Simulation summary

When one indium atom adsorbed on a 1T-phase ZrS₂ monolayer is calculated with r2SCAN+rVV10 (remark: may depend on the cell and k-mesh), the distance to the nearest S atom (at its lowest site) is 2.88 Å, the height above the clean surface's outermost atom (at its lowest site) is 1.96 Å, the Bader charge (at its lowest site) is 0.75 e and the magnitude of its Hirshfeld spin moment (at its lowest site) is 0.00 μB.